Calculated properties

B3LYP-D4/C-PCM with 12 explicit outer waters predicts that aqueous [TaF4(OH)(H2O)] (octahedral, singlet) has a mean Ta–F bond distance of 1.945 angstrom, a mean bond length ⟨Ta–OH⟩ of 1.846 angstrom, an average Ta–O distance to the coordinated water molecules of 2.149 angstrom, a number of H-bonds donated to outer-shell waters of 3 and a number of solute–outer water hydrogen bonds with the solute as acceptor of 3.
B3LYP-D4/C-PCM with 12 explicit outer waters gives [TaF(OH)4(H2O)] in aqueous solution (octahedral, S = 0) a mean Ta–F bond distance of 1.956 angstrom, a mean bond length ⟨Ta–OH⟩ of 1.955 angstrom, an average Ta–O distance to the coordinated water molecules of 2.275 angstrom, a number of H-bonds donated to outer-shell waters of 6 and a number of solute–outer water hydrogen bonds with the solute as acceptor of 5.